Computed values

PBEsol with the coupling to phonons run on LiCoBeAl (space group P4mm) finished: electronic specific heat coefficient γ = 3.32 mJ/(mol K²)